Compound  System  Functional  Remark  Result
3C-SiC (F-43m) with Al on 3.7% of the C sites (1.8×10²¹ cm⁻³)  periodic array of neutral dopants, at the undoped r2SCAN lattice, no spin-orbit coupling  LAK on r2SCAN geometries  not checked against measurements; the valence band edge is ill-defined  computed mean energy of the second-lowest majority-spin impurity band in the gap (above the valence band edge) 1.29 eV; computed bottom of the second-lowest majority-spin impurity band in the gap (above the valence band edge) 0.99 eV; computed top of the second-lowest majority-spin impurity band in the gap (above the valence band edge) 1.60 eV; filling of the second-lowest majority-spin impurity band in the gap 100 %; share on Al of the second-lowest majority-spin impurity band in the gap 21 %; share on Al's neighbors of the second-lowest majority-spin impurity band in the gap 30 %
SnO2 (tetragonal, P42/mnm) with 6.25% Mo occupancy of the Sn site (1.7×10²¹ cm⁻³)  non-SOC calculation, ordered array of neutral impurities, host at its undoped r2SCAN lattice constants  TASK on r2SCAN geometries  not checked against measurements  computed mean energy of the second-lowest majority-spin impurity band in the gap (above the valence band edge) 2.47 eV; computed bottom of the second-lowest majority-spin impurity band in the gap (above the valence band edge) 2.44 eV; computed top of the second-lowest majority-spin impurity band in the gap (above the valence band edge) 2.52 eV; filling of the second-lowest majority-spin impurity band in the gap 100 %; share on Mo of the second-lowest majority-spin impurity band in the gap 72 %; share on Mo's neighbors of the second-lowest majority-spin impurity band in the gap 19 %